Simulation summary

r²SCAN shifted to the HSE06 gap gives LaZn3As3 (R-3) a refractive index at 589 nm (across c) of 4.44 and a refractive index at 589 nm (along c) of 5.02.